{"formula": "trigonal Rb₂RhF₆(112̄0) slab", "sg": "P3̄m1", "case": "5.9 Å thick layer", "xc": "DFT (r2SCAN)", "VBM depth below vacuum [eV]": 6.01}
{"formula": "CdGe2O5", "sg": "P-1", "case": "(100) surface, 9.7 Å film", "xc": "DFT (r2SCAN)", "VBM depth below vacuum [eV]": 7.12}
{"formula": "orthorhombic YTaN₂O(010) slab", "sg": "Pmc2₁", "case": "18.4 Å thick layer", "xc": "AM05", "VBM depth below vacuum [eV]": 4.93}
{"formula": "tetragonal AlHfNbO₆(100) slab", "sg": "P4₂nm", "case": "9.3 Å thick layer", "xc": "hybrid DFT (HSE06)", "VBM depth below vacuum [eV]": 8.75}
{"formula": "monoclinic Mg₂CdHgSe₄(010) slab", "sg": "Cm", "case": "4.3 Å thick layer", "xc": "DFT (r2SCAN)", "VBM depth below vacuum [eV]": 6.23}
{"formula": "monoclinic Sr₂SiF₈(001) slab", "sg": "C2/m", "case": "8.7 Å thick layer", "xc": "sX-LDA", "VBM depth below vacuum [eV]": 8.48}
{"formula": "ScAlN2", "sg": "P3m1", "case": "(11-20) surface, 6.6 Å film", "xc": "HSE12", "VBM depth below vacuum [eV]": 5.38}
{"formula": "Cd2ZnSSe2", "sg": "Cmc21", "case": "(110) surface, 18.6 Å film", "xc": "HISS", "VBM depth below vacuum [eV]": 6.40}
{"formula": "trigonal CsRbPtC₂(112̄0) slab", "sg": "P3m1", "case": "5.5 Å thick layer", "xc": "DFT (LDA)", "VBM depth below vacuum [eV]": 1.57}
{"formula": "CdHgTe2", "sg": "I-42d", "case": "(110) surface, 6.9 Å film", "xc": "BLYP", "VBM depth below vacuum [eV]": 4.80}
{"formula": "orthorhombic Sr₂MgBi₂(110) slab", "sg": "Cmc2₁", "case": "18.8 Å thick layer", "xc": "hybrid DFT (HSE06)", "VBM depth below vacuum [eV]": 3.23}
{"formula": "monoclinic KCaBrI₂(010) slab", "sg": "P2₁/m", "case": "4.6 Å thick layer", "xc": "DFT (LDA)", "VBM depth below vacuum [eV]": 6.45}
{"formula": "monoclinic BaCuCoF₆(100) slab", "sg": "C2", "case": "5.6 Å thick layer", "xc": "HISS", "VBM depth below vacuum [eV]": 7.79}
{"formula": "rhombohedral KClF₂(112̄0) slab", "sg": "R3̄m", "case": "10.8 Å thick layer", "xc": "SCAN+rVV10", "VBM depth below vacuum [eV]": 6.56}
{"formula": "monoclinic ordered Ga₀.₅Al₀.₅N(010) slab", "sg": "Cm", "case": "4.7 Å thick layer", "xc": "rev-vdW-DF2", "VBM depth below vacuum [eV]": 5.58}
{"formula": "orthorhombic GaAl₂As₃(110) slab", "sg": "Cmc2₁", "case": "12.0 Å thick layer", "xc": "LAK", "VBM depth below vacuum [eV]": 5.59}
{"formula": "orthorhombic ordered W₀.₅Mo₀.₅Te₂", "sg": "Cmm2", "case": "atomically thin sheet, 2-layer", "xc": "rVV10", "VBM depth below vacuum [eV]": 4.92}
{"formula": "monoclinic MgCdHgTe₃(010) slab", "sg": "Cm", "case": "4.6 Å thick layer", "xc": "DFT (LDA)", "VBM depth below vacuum [eV]": 5.61}
{"formula": "monoclinic KFeAgF₆(100) slab", "sg": "C2", "case": "5.9 Å thick layer", "xc": "hybrid DFT (HSE06)", "VBM depth below vacuum [eV]": 8.91}
{"formula": "rhombohedral NaCd₄As₃(112̄0) slab", "sg": "R3̄m", "case": "8.9 Å thick layer", "xc": "DFT (r2SCAN)", "VBM depth below vacuum [eV]": 4.58}
{"formula": "CuMoO₄-III(010) slab", "case": "9.7 Å thick layer", "xc": "DFT (PBEsol)", "remark": "not the ground state", "VBM depth below vacuum [eV]": 6.57}
{"formula": "rhombohedral MgCd₄S₃Se₂(112̄0) slab", "sg": "R3m", "case": "6.3 Å thick layer", "xc": "HISS", "VBM depth below vacuum [eV]": 6.66}
{"formula": "orthorhombic CaAs₂(010) slab", "sg": "Pnma", "case": "3.8 Å thick layer", "xc": "DFT (r2SCAN)", "VBM depth below vacuum [eV]": 4.70}
{"formula": "triclinic CsInBr₃(010) slab", "sg": "P1̄", "case": "22.5 Å thick layer", "xc": "MS1", "VBM depth below vacuum [eV]": 5.92}